DFT results

Tl₂Se in No. 164; vdW-DF-cx (remark: without LO-TO splitting); top zone-centre optical mode: 97 1/cm
ordered Cd₀.₂₅Hg₀.₂₅Zn₀.₅O in No. 160; DFT-LDA; volume: 13.6 Å³/atom